a-In-Ga-Zn-O (In:Ga:Zn = 1:1:2) containing an Cl_i defect, site where it relaxes to chloride at q = -1, with Cl–Zn bonds of 2.29 and 2.46 Å, Fermi level at the CBM, referenced to ½Cl2
functional: HSE06 (relaxed in HSE06)
remark: a learned potential made the glass; not checked against measurements; one site in one model
formation energy (charge -1): -0.84 eV

elementary step SiFCH3* + * → SiCH3* + F* on Ir(111)
functional: harmonic transition-state theory on RPBE//rev-vdW-DF2
log10 of the forward rate constant in s⁻¹ (200 °C): 1.0
log10 of the forward rate constant in s⁻¹ (300 °C): 3.1
log10 of the forward rate constant in s⁻¹ (400 °C): 4.5
log10 of the backward rate constant in s⁻¹ (300 °C, per site at unit coverages): 12.2

Si vacancy on Si-terminated fluorite NiSi2(311), without reconstruction, thermodynamically most stable termination
functional: PBEsol
remark: the same calculation in r2SCAN missed its lab check on pure metals' adatoms; a lower form of the defect may exist; this ideal face wouldn't be stable in equilibrium
migration barrier (along [0-11]): 0.75 eV
migration barrier (across [0-11]): 1.21 eV

pair of neutral F and Pb atoms in vacuum, lowest-lying state found, central collision (b = 0), energy in the centre-of-mass frame
functional: scalar-relativistic Hartree-Fock
remark: not checked against measurements
distance of closest approach (at 300 eV): 0.747 Å
distance of closest approach (at 1000 eV): 0.525 Å
distance of closest approach (at 3000 eV): 0.3553 Å

ion-pair production in the gas phase (e + WHF → WH⁺ + F⁻ + e)
functional: B2GP-PLYP-D3(BJ)//ωB97X-D3(BJ)
remark: not checked against measurements
thermochemical threshold energy at 0 K: 10.23 eV

reaction CNH2* → NH2* + C* on Ni/Si-terminated NiSi(010) (axes b < a < c)
functional: r²SCAN+rVV10//rev-vdW-DF2
remark: not checked against measurements
reaction energy (each species adsorbed separately): -0.45 eV

isolated Sb atom on defective free-standing ML 1T-ZrS2 (one V_S, upper S sublayer)
functional: rev-vdW-DF2 on r²SCAN+rVV10 geometries
remark: the same calculation in r2SCAN+rVV10 missed its lab check; may not be converged
binding energy (at its deepest site, against the free atom, positive if bound): 2.81 eV
energy relative to the free atom (at the transition state for passing through): 0.54 eV
energy relative to an adatom on the pristine sheet (at its deepest site): -1.87 eV
energy relative to an adatom on the pristine sheet (at the transition state for passing through): 1.48 eV

the gas-phase reaction ZrCl3(OiPr) → ZrCl3 + OiPr
functional: r²SCAN-D4//PBE0-D3(BJ)
remark: not checked against measurements
bond dissociation enthalpy at 298 K: 478.9 kJ/mol

cubic BAs (F-43m), Fe on B's site, neutral, 1 unpaired electron, 1e20 defects/cm³
functional: HSE06 (partly with r²SCAN force constants) + T-matrix and Boltzmann transport
remark: the same calculation in r2SCAN missed its lab check; leaves out scattering by the defect's spin or reorientation; rough, as its spin state depends on the k-points
lattice thermal conductivity at 300 K (with only the defect's mass change): 348 W/(m K)
lattice thermal conductivity at 300 K (with only the defect's force-constant change): 78.1 W/(m K)

bare Cu(111) surface, reaction C4H9S* + H2O → BuSH + OH* at a full inhibitor layer of butanethiol (bound by BuSH → C4H9S* + ½ H2; 6.1 per nm²), 10 Pa gas pressure, 1.48 nm² cell
functional: transition-state theory on optB88-vdW//r²SCAN+rVV10
remark: r2SCAN+rVV10 missed its lab check on layers' densities and losses; a higher saddle may lie on the way
log10 of the net rate per site in s⁻¹, ignoring competing reactions (150 °C): -12.9
log10 of the net rate per site in s⁻¹, ignoring competing reactions (250 °C): -9.1
log10 of the net rate per site in s⁻¹, ignoring competing reactions (350 °C): -6.7
log10 of the net rate per site in s⁻¹, ignoring competing reactions (450 °C): -5.2

a-Si3N4 with 4.3 NH2/nm² and 4.3 NH/nm², phenol adsorbed, simulation cell cross-section 1.16 nm²
functional: optB88-vdW//r²SCAN+rVV10
remark: not checked against measurements; one patch of a glass that a learned potential made; the slab has a lower form
molecular adsorption energy (negative if bound): -1.17 eV

polar orthorhombic (Pca21) ZrO2 with Al on 6.25% of the cation sites and compensating vacancies on 1.56% of the O sites, (001) film at -2% biaxial strain, one quasi-random Zr30Al2O63 cell
functional: r2SCAN
remark: not checked against measurements
lattice constant a: 5.171 Å
lattice constant b: 4.953 Å
lattice constant c: 5.142 Å

4H-SiC (P63mc), C on Si's site next to a vacancy of Si, 4H polytype, charge -2, spin 1, on the hexagonal site of Si and the quasi-cubic site of Si, about C1 symmetry, nucleus: Si with 4 C at 1.83 to 1.93 Å, 3.53 Å from the atom with the most spin
functional: HSE06
remark: the isotropic part lacks core polarization
isotropic ²⁹Si hyperfine coupling a: 15.2 MHz
axial ²⁹Si hyperfine coupling b (A∥ = a + 2b): 0.21 MHz

amorphous SiO2 with 4.1 OH per nm², band of the C-H stretch of CH bonded to two C and Hf (5 modes per cell) at the reacting site after the step O-H* + O-Hf(C5H5)(NMe2)2* → (O)2Hf(C5H5)(NMe2)* + HNMe2 (earlier: HfCp(NMe2)3 binds at O-H and loses NMe2 as HNMe2), 1.5 nm² cell
functional: rev-vdW-DF2
remark: such values missed their lab check in r2SCAN+rVV10; one small patch, and a learned potential made the glass; the product may have lower forms
harmonic wavenumber (intensity-weighted mean): 3141 cm-1

gas-phase reaction Al(dmap)Cl2 → AlCl2 + dmap, dmap: 1-dimethylamino-2-propoxide
functional: a collision-limit estimate on ωB97M(2)//PBE0-D3(BJ) with Lindemann falloff
remark: not checked against measurements
log10 of an upper bound on the rate constant in s⁻¹ (300 °C, in 100 Pa of N2): -34.3

added Na atom in a-Al2SiO5, charge state q = +1, arithmetic mean over cells
functional: r²SCAN+rVV10 on r²SCAN geometries
remark: not checked against measurements; a learned potential made the glass
barrier to migrate 10 Å from its lowest site: 1.60 eV

bare W(110) surface, acetylacetone (enol) adsorbed, simulation cell cross-section 1.13 nm²
functional: transition-state theory on optB88-vdW//r²SCAN+rVV10
remark: not checked against measurements
Arrhenius activation energy of molecular desorption (250 °C): 2.45 eV
log10 of the rate constant of molecular desorption in s⁻¹ (150 °C): -8.5
log10 of the rate constant of molecular desorption in s⁻¹ (250 °C): -2.9
log10 of the rate constant of molecular desorption in s⁻¹ (350 °C): 0.9
log10 of the rate constant of molecular desorption in s⁻¹ (450 °C): 3.6

ionizing electron collision that splits a free RuBr molecule to give Br + Ru⁺ + 2e
functional: PBE0-D3(BJ)//ωB97X-D3(BJ)
remark: not checked against measurements; includes a large, rough spin-orbit shift; an atom's spin-orbit lowering may be too small
thermochemical threshold energy at 0 K: 10.56 eV

pair of neutral Tc and Bi atoms in vacuum, lowest state found, positive when the dipole vector (− to +) points toward Bi
functional: scalar-relativistic r²SCAN
dipole moment (0.4 Å apart): -3.59 D
dipole moment (0.45 Å apart): -3.14 D
dipole moment (0.5 Å apart): -6.08 D
dipole moment (0.6 Å apart): 3.43 D
dipole moment (0.7 Å apart): 2.95 D
dipole moment (0.8 Å apart): 2.84 D

surface reaction H2O* + Cl* → HCl* + OH* on the Al-terminated RuAl(100) surface
functional: r²SCAN+rVV10//rev-vdW-DF2
remark: the same calculation in rev-vdW-DF2 missed its lab check; a lower minimum lies just before the saddle
activation barrier from the separately adsorbed reactants: 1.04 eV

gaseous OsOF2⁺, doublet, cation of: difluorooxoosmium
functional: PBE0-D3(BJ)//ωB97X-D3(BJ)
electronic energy of the quartet relative to the doublet: 0.36 eV

ZnS (F-43m), intrinsic-type stacking fault on the (111) plane, 3% compressive strain normal to the plane, including the work done against the constant normal stress, periodic repeat of 51 Å
functional: r2SCAN
remark: not checked against measurements
calculated band gap without the fault: 2.721 eV

MoO2Cl_ads → MoOCl_ads + O_ads on silicon-terminated Mo5Si3(110)
functional: rev-vdW-DF2
remark: this method missed its lab check; the saddle has no imaginary mode on a rigid slab
activation barrier from the adsorbed reactant: 0.42 eV

sphalerite-structure GaN:(Zn,Nb) with 4.17 at.% Zn and 2.08 at.% Nb relative to all cations, stress-free, Ga45Zn2NbN48 SQS supercell, one configuration
functional: r2SCAN
remark: not checked against measurements
energy relative to the wurtzite phase: 23.5 meV per formula unit

bare wurtzite ZnO(10-10), ordered monolayer of the phosphonic acid C8H19O3P (R-PO(OH)2 → RPO3H* + H*, R = octyl, H* on a surface anion), coverage 2.98 molecules nm⁻², 1 per surface cell
functional: rev-vdW-DF2
remark: this kind of calculation missed its lab check; such changes were mostly too negative
change in work function on coating (the step in the vacuum level, with no band bending): -0.61 eV

amorphous phase of In-Ga-Zn-O with 2:1:3 cation stoichiometry, O atom (bonded to 2 In, 1 Ga and 1 Zn at 1.91 to 2.27 Å), no defects, quench #2
functional: HSE06 on r²SCAN geometries
remark: such values missed their lab check; a learned potential made the glass
quadrupole coupling C_Q of ¹⁷O: 2.65 MHz

O vacancy near the interface of La-doped HfO2/SiO2 on Si(001), 0.3 Å into the amorphous SiO2 from interface 3, the second interface of SiO2 with HfO2, total charge +1, reaction: H in the O vacancy → the vacancy + H on a nearby anion
functional: HSE06 + transition-state theory with a kT/h prefactor
remark: one path at one site in one model; not checked against measurements
log10 of the zero-point-corrected forward rate per second (at 125 °C): -15.9
log10 of the zero-point-corrected forward rate per second (at 400 °C): -3.9
log10 of the zero-point-corrected reverse rate per second (at 125 °C): 10.6
log10 of the zero-point-corrected reverse rate per second (at 400 °C): 11.8

an adlayer of NH2 on Ru(10-15), 1.35 nm² cell
functional: rev-vdW-DF2
remark: at best metastable in rev-vdW-DF2; a forced packing, past saturation
work function (17.7 per nm²): 3.30 eV
mean Bader charge per adsorbate (17.7 per nm²): -0.36 e

the gas-phase ion-pair formation e⁻ + SiF3(OSiH3) → SiF3⁻ + SiH3O⁺ (rearranged) + e⁻
functional: B2GP-PLYP-D3(BJ)//ωB97X-D3(BJ)
remark: not checked against measurements
thermochemical threshold energy at 0 K: 10.01 eV

amorphous InGaZnO4 of low density (5.53 g/cm³), O atom (bonded to 1 Ga and 2 Zn; 2.64 Å from the defect) at an O vacancy holding one H (charge -1; as H on metal; the missing O was bonded to 1 In and 2 Ga; nearest metals Ga at 1.6 Å, In at 2.1 Å, Ga at 2.5 Å, Zn at 3.4 Å and In at 3.5 Å)
functional: LAK on r²SCAN geometries
remark: such values missed their lab check; a learned potential made the glass; metals trap two of the electrons, and in HSE06 such forms are almost never as stable as charge +1; includes a lasting rearrangement of the glass
quadrupole coupling C_Q of ¹⁷O: 5.03 MHz

hexagonal La2O3, ruthenium-on-lanthanum substitution (Ru_La)
functional: DD-RSH-CAM
remark: less sure for a partly filled d or f shell; r2SCAN misplaces the host's 4f levels; the host's gap may be too wide
transition level above valence band (+2/0): 2.57 eV
transition level below conduction band (+2/0): 3.71 eV
transition level above valence band (0/-1): 3.89 eV
transition level below conduction band (0/-1): 2.39 eV
transition level above valence band (-1/-2): 4.62 eV
transition level below conduction band (-1/-2): 1.67 eV

gaseous ZrCpMe3, name: (cyclopentadienyl)trimethylzirconium
functional: B2GP-PLYP-D3(BJ)//ωB97X-D3(BJ)
remark: not checked against measurements
vertical ionization energy: 8.83 eV
adiabatic ionization energy: 8.10 eV
adiabatic electron affinity: 0.02 eV
anion vertical detachment energy: 0.55 eV